r²SCAN+rVV10 run on a free-standing (10-10) film of 6 cation layers cut from wurtzite (P63mc) GaN, bare (remark: not checked against measurements) finished: mean cation q_Bader (cation layer 1 from the surface, two-face average) = 1.57 e, mean cation q_Bader (cation layer 2 from the surface, two-face average) = 1.61 e, mean cation q_Bader (cation layer 3 from the surface, two-face average) = 1.62 e
ωB97M-V//r²SCAN+rVV10 run on NO on α-quartz SiO2(0001) with 9.7 geminal silanols per nm², coverage 0.70 per nm², intact (remark: the same calculation in r2SCAN+rVV10 missed its lab check) finished: adsorption energy (negative if bound) = -0.16 eV
optB88-vdW//rev-vdW-DF2 run on reaction AlH2(Me-amd)* → AlH(Me-amd)* + H* on Ir(111), Me-amd: N,N'-dimethylacetamidinate (remark: this method puts whole depositions too far uphill; a bond is so stretched that an adsorbate may be little more than its pieces) finished: ΔE_rxn (species adsorbed separately) = -0.03 eV
transition-state theory on optB88-vdW//r²SCAN+rVV10 run on O-precovered Mo(110) (θ = 0.5 ML, threefold hollows, 2×1 structure), reaction H2 → H* + H* (with one H going to the surface's O), 1.12 nm² cell, gas at 10 Pa (remark: r2SCAN+rVV10 missed its lab check on barriers; with estimated vibrations) finished: decadic logarithm of the rate coefficient in s⁻¹ for reaction out of the adsorbed state at 250 °C = 6.7
r²SCAN+rVV10 run on Zn replacing Ga at the 180° (10-10) DW in wurtzite-phase GaN, the zigzag inversion boundary IDB*, charge -1, one defect per 99 Å² of wall (remark: not checked against measurements; uncorrected for its images' field, which can attract the wall) finished: binding energy of the defect to the domain wall, positive for attraction = 0.063 eV, magnitude of the energy change of the defect from one domain to the other = 0.000 eV
optB88-vdW//r²SCAN+rVV10 run on Cu(111) (clean surface), reaction HfCp(NMe2)3 → C11H22HfN3* + H* (by C-H scission; HfCp(NMe2)3 = (cyclopentadienyl)tris(dimethylamido)hafnium) at a full inhibitor layer of 1,2,4-triazole (bound by triazole → C2H2N3* + ½ H2; 5.4 per nm²), less one molecule per cell,, 1.48 nm² cell (remark: not checked against measurements; the inhibitors move aside, over an unknown barrier) finished: transition-state energy relative to the separated reactants = -0.68 eV, E_TS − E_IS, with the adsorbed state as initial state (IS) = 0.77 eV, change in transition-state energy on inhibition, inhibited minus uninhibited, most favourable site on each surface = -0.15 eV, reaction energy from the separated reactants to the adsorbed products = -1.41 eV
HSE06 (partly with r²SCAN force constants) + T-matrix and Boltzmann transport run on β-Si3N4, substitutional arsenic impurity at the nitrogen site (As_N), 6h N site, charge +2, As relaxed off the site, like an interstitial beside a vacancy, no free-carrier scattering, averaged over directions (remark: the same calculation in r2SCAN missed its lab check on dopants that give free carriers; the defect's scattering is probably a little low; this method makes the pure crystal's conductivity far too high; a defect's relative effect may be much too large) finished: defect density required to reduce the lattice thermal conductivity by 10% at 300 K = 1.9e+18 cm⁻³, defect density required to reduce the lattice thermal conductivity by 50% at 300 K = 2.8e+19 cm⁻³
PBEsol run on oxygen-deficient Bi-doped rutile TiO2 (2 Ti-site Bi and 1 O vacancy in 8 f.u.), lowest arrangement found, stress-free, space group Cm, the ideal rutile cell's axes a ≤ b (remark: the same calculation in r2SCAN+rVV10 missed its lab check; the cell is polar, so this may be a frozen ferroelectric's response; undoped rutile TiO2 comes out much too soft) finished: ω_soft (E ∥ a) = 220 cm⁻¹, soft-mode frequency ω_s in the b direction = 220 cm⁻¹, soft-mode frequency along the c axis = 123 cm⁻¹, soft-mode fraction of the ionic dielectric constant along a = 0.20, b-axis soft-mode contribution normalized to the b-axis ionic dielectric constant = 0.20, relative contribution of the soft mode to the lattice dielectric constant along c = 0.18
optB86b-vdW run on stack of α-In2Se3-type In2S3 (fourfold side down), α-In2Se3-type In2S3 (fourfold side up) and α-In2Se3-type In2S3 (fourfold side up) (bottom to top) in AbBcA BaCcB CbAaC stacking, sites lettered from the bottom, anions in capitals (remark: not checked against measurements; rough, as the gap is nearly or fully closed; a negative gap means that bands overlap) finished: calculated bandgap = -0.03 eV
r²SCAN+rVV10 run on SiMe2(NMe2)2 adsorbed on bare Ru(0001), coverage 0.99 per nm², intact (remark: this method missed its lab check) finished: adsorption energy (negative if bound) = -2.08 eV
r²SCAN ΔSCF on r²SCAN+rVV10 geometries run on bare monoclinic HfO2(-111), C atom (in C9H24HfN3; bonded to 3 H and C; C-C 1.52 Å) of the adsorbed product of the step Hf(NEtMe)4 → Hf(NEtMe)3* + NEtMe*, coverage 0.76 per nm² (remark: its lab check passed, but had no case like this; the product may have lower forms) finished: C 1s BE (vs. E_vac of the adsorbate-free surface, one-point calibration to experiment) = 290.16 eV
RPBE + transition-state theory with r²SCAN vibrations run on HfSi2 [Cmcm, No. 63], native silicon interstitial (Si_i) (remark: the same calculation in r2SCAN missed its lab check on diffusion in compounds) finished: log10 D_d ∥ c (defect diffusivity in cm²/s, T = 300 °C) = -8.0